[r2SCAN] monoclinic LaNb7O12 [P21/c]: formation energy = -2.80 eV atom⁻¹
[HSE06] jadeite (NaAlSi2O6) [C2/c]: calculated band gap Eg = 7.43 eV